crystal & space group & case & functional & result \\
\hline
lead tetroxide & Pbam & - & HSE & longest Pb bond length in the first coordination shell 3.204 angstrom \\
Pb$_3$Mg$_2$S$_3$Se$_2$ & Imm2 & biaxial ε$_∥$ = +1%, (001) plane & HSE & longest Pb bond length in the first coordination shell 3.169 angstrom; strain perpendicular to the (001) plane -0.680 % \\
PbSnSeTe & Pmm2 & +1.2% biaxial strain in the (001) plane & r²SCAN & longest Pb bond length in the first coordination shell 3.279 angstrom; strain perpendicular to the (001) plane -0.772 % \\
Pb$_6$S$_2$SeTe$_3$ & C2/m & biaxial ε$_∥$ = +0.75%, (001) plane & r²SCAN & longest Pb bond length in the first coordination shell 3.266 angstrom; strain perpendicular to the (001) plane -0.793 % \\
ordered Rb$_{0.5}$Na$_{0.5}$PbSb$_{0.25}$As$_{0.75}$ & Cm & biaxial ε$_∥$ = -1%, (001) plane & HSE & longest Pb bond length in the first coordination shell 2.990 angstrom; strain perpendicular to the (001) plane 0.591 % \\
Sn$_3$Pb$_4$S$_7$ & Imm2 & -4.5% uniaxial deformation along [100] & r²SCAN & longest Pb bond length in the first coordination shell 3.000 angstrom; average transverse strain 1.384 % \\
SnPb$_2$S$_3$ & Pmmn & biaxial ε$_∥$ = +0.5%, (001) plane & HSE & longest Pb bond length in the first coordination shell 3.344 angstrom; strain perpendicular to the (001) plane -0.073 % \\
Pb3STeSe & C2/m & +2.4% biaxial strain in the (100) plane & HSE & longest Pb bond length in the first coordination shell 3.289 angstrom; strain perpendicular to the (100) plane -2.424 % \\
PbSiC2 & Pmm2 & at 1.5 GPa & r2SCAN+rVV10 & longest Pb bond length in the first coordination shell 2.665 angstrom; volumetric change -2.809 % \\
thallium lead triiodide & Cmcm & biaxial ε$_∥$ = +1.2%, (001) plane & r²SCAN & longest Pb bond length in the first coordination shell 3.266 angstrom; strain perpendicular to the (001) plane -0.914 % \\